Calculated properties

Task: estimate the r2SCAN+rVV10 result for the band of the C-C stretch of CH3 bonded to C (mixed with the C-C stretch of CH2 bonded to C and Si; one mode per cell) at the reacting site after the step O-H* + Si(nPr)(OMe)3 → O-Si(nPr)(OMe)2* + MeOH on amorphous SiO2 surface with 4.1 OH groups per nm² (A_cell = 1.5 nm²) (remark: not checked against measurements; one small patch, and a learned potential made the glass; the product may have lower forms).
Answer: IIR per cell (E ⊥ surface) 0.3 km/mol